1. Ga2SnI6 [R3]: PET-MAD-S 1.6 (machine-learned potential) (remark: doubtful: it includes the strain energy of another functional's geometry) ΔHf -0.71 eV per atom
2. AlAu₂, (001)-oriented film, ~11 Å thick, outermost Au replaced by Ag: PBEsol E_vac − EF 4.09 eV
3. GaAl6P4As3 [R3m], neutral Al vacancy (site 3 of 6), 42-atom cell: r2SCAN total spin magnetic moment of the cell 3 Bohr magnetons, largest local magnetic moment (spin contribution) 0.403 Bohr magnetons
4. triclinic F₂Mo₃N₁₆Sc₁₅ [P1], two widely spaced dopants: HSE06 (remark: doubtful: it includes the strain energy of another functional's geometry) pair binding energy (negative = bound) 0.675 eV
5. NbVMo2 [Fm-3m], (110) surface, 8.8 Å film: PBEsol E_surf 2.86 J m-2
6. hexagonal Al₆CoGe₂ (101̄0) surface [P6̄2m], film 5.7 angstroms in thickness: r2SCAN+rVV10 (remark: doubtful) E_vac − EF 4.38 eV
7. rhombohedral BaCu [R3̄m], Ba-site La, site fraction 1/14: PBEsol energy of substitution 0.15 eV
8. HfS₆Sn₂, Sn-site Bi in a sheet, site fraction 1/8: sX-LDA (remark: doubtful) total spin magnetic moment of the cell 1 Bohr magnetons
9. monoclinic CoRhSe₄Ti (010) surface [Cm], film 5.2 angstroms in thickness: HSE06 calculated Eg 0.75 eV
10. orthorhombic Au₃Cu₂Pd₃ (100) surface [Immm], film 3.9 angstroms in thickness: HSE12 density of electronic states g(E) within roughly 0.2 eV on either side of the Fermi level 0.242 states/eV per atom
11. tetragonal Au₃Pt (100) surface [I4/mmm], film 10.3 angstroms in thickness: r2SCAN E_surf 1.32 J m-2
12. hexagonal F₁₄Sr₄Zn₃ [P6̄2m]: HSE06 calculated largest eigenvalue gap in the neighborhood of the Fermi level 7.337 eV, calculated energy separation between the highest filled and lowest empty states 7.337 eV
13. orthorhombic Cl₅FeTl₃ [Fmmm], Tl-site Mn (9-fold site), site fraction 1/12: HSE12s calculated energy separation between the highest filled and lowest empty states 0.780 eV, total spin magnetic moment of the cell 20 Bohr magnetons, largest local magnetic moment (spin contribution) 4.475 Bohr magnetons
14. rhombohedral Mo₃V₄ (0001) surface [R3̄m], film 6.2 angstroms in thickness: HSE06 (remark: doubtful: it includes the strain energy of another functional's geometry) E_surf 3.47 J m-2
15. orthorhombic Sc₂Zn [Pnma]: PBEsol volume per atom 19.7 Å3/atom
16. cubic Mg₄O₁₆S₃Te [P4̄3m]: HSE06 calculated Eg 5.53 eV